r2SCAN predicts that a (100)-oriented Sr8Rh5 surface (Pm-3m, no. 221) (half a plane of Rh termination above 4 Sr) has a shift of the outer Rh atoms toward the vacuum, relative to the slab midplane of -0.71 Å.
r2SCAN gives the (100) surface of YAlGeO5 (Pbam) (ending in 2 O over Ge, 2 O, Y and Al2O2) a γ_surf of 2.1 J/m2.